r2SCAN run on hexagonal Er6MnTe2 (P-62m, No. 189) (remark: 4f moments left out) finished: net magnetization = 0.11 μ_B/atom